Simulation summary

Compound  System  Functional  Remark  Smallest bonded Ti–N distance [Å]  Longest Ti-N bond distance [Å]  Distance from surface Ti to the bonded N atom of the adsorbate [Å]
clean TiN(100)  surface Ti atom (bonded to 5 N, and to N of the adsorbate; 0.1 Å below the adsorbate-free surface's top heavy atom; one of 2 alike) beside the adsorbed product of the step SiH2(NEt2)2 → SiH2(NEt2)* + NEt2*, θ = 0.86 nm⁻²  r2SCAN+rVV10  the program warned about the relaxation's electronic state; the product may have lower forms  2.00  2.27  2.53